TASK gives V_O near the orthorhombic HfO2(100)/amorphous Al2O3 interface (1.3 Å into the amorphous Al2O3 from interface 1, at a site bonded to 3 Al) (remark: one site in one model; a metastable level in HSE06; the same calculation in HSE06 missed its lab check) a transition level above valence band of orthorhombic HfO2 (+1/0) of 3.03 eV.

r2SCAN ΔSCF on r2SCAN+rVV10 geometries predicts that a surface O atom (bonded to 2 Ta, and to Si of the adsorbate; 1.8 Å below the adsorbate-free surface's top heavy atom) beside reacted SiMe3Cl (split into C3H9Si (on O) and Cl (with no bond to the surface)) on amorphous Ta2O5 with 4.7 OH per nm² (coverage 0.79 per nm²) (remark: its lab check passed, but had no case like this; one small patch, and a learned potential made the glass; the surface is metastable, as it has a lower form; other products may be lower) has a core-level O 1s binding energy (from the vacuum level of the adsorbate-free surface, calibrated to one measured line) of 535.70 eV, a core-level O 1s binding-energy shift (relative to the substrate's own line) of 0.47 eV, an initial-state part of the O 1s shift (relative to the substrate's own line) of -0.04 eV and a final-state (screening) part of the O 1s shift (relative to the substrate's own line) of 0.51 eV.

BEEF-vdW on rev-vdW-DF2 geometries gives an ordered monolayer of the thiol C11H24S (R-SH → RS* + H*, R = undecyl, H* on a surface anion) on bare rutile SnO2(110) (3.11 molecules per nm², 2 per cell) (remark: not checked against measurements; sensitive to the slab's thickness) a reaction energy per molecule (from the uncoated surface and the gas, negative if favourable) of -2.02 eV.

harmonic transition-state theory on rev-vdW-DF2 gives Co(CO)3(NO)* → Co(CO)2(NO)* + CO* over CoSi(100) terminated by Co and Si, H precoverage 12.8 nm⁻² (1.17 nm² cell) (remark: this method missed its lab check on clean surfaces' barriers; the layer rearranges into a higher form than its reference, and a lower one may exist; an adsorbed state may be short-lived; it may split as it lands; the barrier may be far too high, as the top wasn't joined to the reactant; no saddle, as the path falls straight to the products; may be too fast, as any rise to the separated fragments isn't counted) a log10 of the forward rate constant in s⁻¹ (200 °C) of 9.8, a log10 of the forward rate constant in s⁻¹ (300 °C) of 10.2 and a log10 of the forward rate constant in s⁻¹ (400 °C) of 10.6.

DD-PBE0 on HSE06 geometries predicts that the (Cu_Zn–Na_Zn) defect complex in ZnO (zinc(II) oxide) (charge 0, spin 1, about Cs symmetry, nucleus: Na with 4 O at 2.17 to 2.25 Å, part of the defect, 3.17 Å from the atom with the most spin) (remark: the isotropic part lacks core polarization) has an isotropic ²³Na hyperfine coupling a of -0.75 MHz and an axial ²³Na hyperfine coupling b (A∥ = a + 2b) of 0.72 MHz.

DD-PBE0 on HSE06 geometries predicts that Li on Mg's site next to Sc on Mg's site in MgO (space group Fm-3m) (charge +1, spin 1/2, about Cs symmetry, nucleus: Mg with 6 O at 2.01 to 2.21 Å, 2.21 Å from the atom with the most spin) (remark: HSE06, which gave the structure, may spread the hole too far) has a quadrupole coupling eQVzz/h of ²⁵Mg of 6.17 MHz and a net spin on the atom (in its Voronoi cell) of 0.005 electrons.

r2SCAN on r2SCAN+rVV10 geometries predicts that a Zr atom (in C7H12NZr; bonded to H, N and 5 C, and to 2 O of the surface) of the adsorbed product of the step O-Zr(C5H5)(NMe2)2* → O-ZrH(C5H5)(NMe2)* + MeN=CH2 (earlier: ZrCp(NMe2)3 binds at O-H and loses NMe2 as HNMe2) on hydroxyl-covered monoclinic ZrO2(-111) with a bridging OH density of 4.5 × 10¹⁴ cm⁻² (coverage 0.75 per nm²) (remark: the product may have lower forms) has a Bader charge of Zr (ground state) of 2.31 e, a Bader charge of Zr (with the core hole, counting its charge) of 2.20 e and an adsorbate's gain of Bader electrons with the core hole (which overstates the charge transfer) of 0.43.

DFT (r2SCAN) gives an O atom (bonded to 2 In, 1 Ga and 1 Zn; to 1 In, 1 Ga and 1 Zn without the defect; 2.50 Å from the defect) at interstitial H (charge -1; as H on metal; nearest metals Ga at 1.8 Å, In at 1.9 Å, Zn at 3.0 Å, In at 3.4 Å and In at 3.4 Å) in a-InGaZnO (In:Ga:Zn = 3:1:1) (remark: not checked against measurements; a learned potential made the glass; usually not the lowest form at this charge; without the cell's charged background, about 0.2 eV higher per unit of positive charge; with the core hole its sign may differ) an initial-state O 1s binding-energy shift (relative to its element's mean in the defect-free film) of -0.04 eV and an initial-state O 1s binding-energy shift (relative to the same atom without the defect) of 0.05 eV.